DFT results

[RPBE] V_O near the orthorhombic Hf0.5Zr0.5O2(100)/amorphous SiO2 interface, 0.3 Å into the orthorhombic Hf0.5Zr0.5O2 from interface 2, total charge 0, reaction: the O vacancy + H2 → 2 H on its cations (remark: one path at one site in one model; may include a change elsewhere in the stack; not checked against measurements): activation barrier in the forward direction = 1.50 eV, barrier height for the reverse reaction = 1.19 eV, ΔE_rxn = 0.31 eV
[HISS] regular silicon–oxygen bond near the interface of SiO2 on the polar faces of 4H-SiC (model 3), 0.2 Å into the amorphous SiO2 from interface 1, the Si face, (0001), of 4H-SiC against SiO2, total charge 0, reaction: Si-O + HF → Si-F + H-O (remark: one path at one site in one model; not checked against measurements): activation barrier in the forward direction = 0.81 eV, barrier height for the reverse reaction = 1.67 eV, ΔE_rxn = -0.86 eV